## clean (2 × 1) Si(001) surface, band of the antisymmetric deformation of SiH3 bonded to Si (mixed with the scissor of SiH2 bonded to C and Si; 2 modes per cell) at the reacting site after the step Si2H6(g) → Si2H5* + H* (at the two atoms of one dimer (bare Si and bare C)), cell area 2.4 nm²
r2SCAN+rVV10 results
remark: not checked against measurements; this method's intensities are noisy on Si and Ge, and weak ones by twofold or more; the product may have lower forms
IR intensity per cell with the field normal to the surface: 46 km/mol

## β-Si3N4(0001) (NH2: 6.0 nm⁻², NH: 6.0 nm⁻²), band of the bend of CH bonded to two C and Hf (mixed with the C-C stretch of CH bonded to two C and Hf; the highest in wavenumber of 5 such; one mode per cell) at the reacting site after the step N-H* + Hf(MeCp)2Me(OMe) → N-Hf(MeCp)2(OMe)* + CH4, cell area 1.5 nm²
r2SCAN+rVV10 results
remark: not checked against measurements; the product may have lower forms
IR intensity per cell with the field normal to the surface: 0.8 km/mol

## α-quartz SiO2(10-10) with 7.6 vicinal silanols per nm², band of the torsion of OH bonded to Si (mixed with the motion of the slab's own bonds; skeletal bend at Si bonded to four O; 5 modes per cell), cell area 1.3 nm²
r2SCAN+rVV10 results
remark: not checked against measurements; less sure, as it couples to atoms that were held
IR intensity per cell with the field normal to the surface: 11 km/mol

## amorphous Al2O3 with 7.2 OH per nm², band of the bend of OH bonded to two Al (the 4th highest in wavenumber of 6 such; one mode per cell), 1.1 nm² cell
rev-vdW-DF2 results
remark: not checked against measurements; one small patch, and a learned potential made the glass
IR intensity per cell with the field normal to the surface: 44 km/mol